The hydrogen-vacancy pair (Hᵢ–V_Hf) in monoclinic hafnium oxide (overall spin moment 0 μB when the defect charge is -1, 1 μB when it is -2, metastable arrangement when it is -2) was studied in DD-r2SCAN (remark: one charge is never the lowest (negative U)), where its mass-weighted displacement ΔQ between the charge states (-1/-2) equals 6.61 amu^½ Å and its largest displacement of an atom between the charge states (-1/-2) equals 0.87 Å.